When Sr$_4$GeTe$_2$ (I$\bar{4}$2d, no. 122) is calculated with r2SCAN, the bulk modulus is 32 GPa.
We ran r2SCAN on Nb$_3$NdO$_9$ (Pna2$_1$, no. 33) and found that its bulk modulus is 177 GPa.
We ran r2SCAN on WRuB4 (P-6m2) and found that its bulk modulus is 315 GPa.
We ran r2SCAN on RuSi (I4/mmm, no. 139) and found that its bulk modulus is 242 GPa.
We ran r2SCAN+D4 on LaF$_3$ (P6$_3$/mmc, no. 194) and found that its bulk modulus is 107 GPa. In experiments on LaF3 (tysonite, P-3c1), the bulk modulus is 104.9 GPa.
We ran r2SCAN+rVV10 on IrHg$_3$Br$_9$ (P$\bar{3}$, no. 147) and found that its bulk modulus is 18 GPa.
When TiBe$_2$N$_2$ (P6$_3$/mmc, no. 194) is calculated with r2SCAN, the bulk modulus is 246 GPa.
When AuMnB (Cmcm, no. 63) is calculated with r2SCAN, the bulk modulus is 151 GPa.